Q: What does HSE06 give for the Hg$_{\mathrm{Si}}$ defect in alpha-quartz SiO$_2$ (N↑ − N↓ equivalent to 0 μB at q = 0 and 1 μB at q = -1, higher-lying local minimum at q = 0) (remark: a lower electronic state was found; such energies were too low in their lab check)?
A: The vertical emission energy if radiative (electron capture at charge 0) is 4.09 eV, the vertical photoionization energy (electron release from charge -1) is 6.54 eV, the vertical emission energy if radiative (hole capture at charge -1) is 1.28 eV and the vertical photoionization energy (hole release from charge 0) is 3.73 eV.